Computed values

Al2MgGeN4 in Pmn2_1, carriers: electrons by PBEsol, with the gap widened to HSE06's → high-frequency dielectric constant with the band gap corrected to the HSE06 value 4.2, static dielectric constant with the band gap corrected to the HSE06 value 8.3
NbHfNa3Si3O12 in Cc by r2SCAN meta-GGA → magnetic moment per atom 0.00 Bohr magnetons per atom
Y2Cu2Sn in P4/mbm by r2SCAN meta-GGA → density ρ 6.71 g/cm3, energy above the convex hull of competing phases 55 meV atom⁻¹, cohesion energy 4.35 eV/atom, D(EF) 0.54 per eV per atom
PtMgSm2O6 in P2_1/c by r2SCAN meta-GGA → bulk modulus 176 GPa